Hg2SeS (P-4m2)
functional: HSE06
remark: doubtful: it includes the strain energy of another functional's geometry
mixing energy relative to HgS and HgSe in the F$\bar{4}$3m structure: 9.254 meV atom⁻¹